Simulation summary

| Crystal | Space group | Theory | Result |
|---|---|---|---|
| platinum tin antimonide Pt9Sn2Sb | No. 123 | r2SCAN | L* (CIELAB colour) 83; a* coordinate in CIELAB color space -3; colour coordinate b* 3; chroma C* 4 |
| intermetallic Y2NiAl8 | No. 123 | r2SCAN | theoretical band gap 0.0 eV |
| BaSrTeS | No. 160 | r2SCAN+rVV10 | modulus of rigidity (G) 24.5 GPa; Young's modulus (Y) 61.3 GPa; Poisson's ratio (μ) 0.25; density ρ 4.61 g/cc; bulk modulus 40.9 GPa; elastic anisotropy index Aᵁ 0.89 |
| C14H8Se2 | P21/c | r2SCAN+rVV10 | band-gap shift per unit pressure -46.4 meV/GPa; theoretical band gap volume deformation potential 0.50 eV; theoretical logarithmic volume derivative of the minimum direct bandgap 0.50 eV; bulk modulus 10.7 GPa |
| intermetallic Sc5Co4Ir | No. 123 | r2SCAN | magnetic moment per atom 0.0 Bohr magnetons per atom |
| lanthanum iridium silicide La3IrSi3 | No. 12 | HSE06 | theoretical band gap 0.0 eV |
| pyrochlore iridate Y2Ir2O7 | - | r2SCAN | density ρ 8.53 g/cc |
| intermetallic Pd5InSn | No. 123 | r2SCAN | mean atoms-in-molecules (AIM) basin volume for Pd 17.9 Å³; mean atoms-in-molecules (AIM) basin volume for In 14.8 Å³; mean atoms-in-molecules (AIM) basin volume for Sn 17.0 Å³ |
| copper gallium silicide Cu8Ga2Si | No. 12 | r2SCAN | Cu 3d PDOS at EF (states/eV/Cu atom) 0.092; Ga 4s PDOS at EF (states/eV/Ga atom) 0.063; Ga 4p PDOS at EF (states/eV/Ga atom) 0.36; Si 3p PDOS at EF (states/eV/Si atom) 0.46 |
| Ba4PSe2Br | No. 10 | r2SCAN+rVV10 | average Bader charge of Ba 1.41 e; average Bader charge of P -1.91 e; average Bader charge of Se -1.44 e; average Bader charge of Br -0.83 e |
| intermetallic YTi2Sn | No. 63 | r2SCAN | bulk resistivity times mean free path along the axis where the product is largest 52.9 ×10⁻¹⁶ Ω m²; current spin polarization 17 % |
| niobium oxide NbO2 | No. 5 | r2SCAN | bulk resistivity times mean free path along the axis where the product is largest 396 ×10⁻¹⁶ Ω m² |